Compound  System  Theory  Remark  ETS − EIS, with the reactants adsorbed separately as the initial state [eV]
surface reaction CH₃CH₂OH(ads) + F(ads) → CH₃CH₂O(ads) + HF(ads) on Mo(110) bearing 10.7 preadsorbed F per nm²  simulation cell of 1.12 nm² in the surface plane  r²SCAN+rVV10//rev-vdW-DF2  the same calculation in rev-vdW-DF2 missed its lab check on clean surfaces' barriers; the layer rearranges into a higher form than its reference, and a lower one may exist; the layer has a lower arrangement that the search missed  0.85
reaction Ru(CH2CHCHCH2)(PhEt)* + O* → Ru(PhEt)* + CH2CHCHCH2O* on Ru(10-15)  PhEt: ethylbenzene  optB88-vdW//rev-vdW-DF2  the same calculation in rev-vdW-DF2 missed its lab check; only an estimate, as no saddle converged  1.01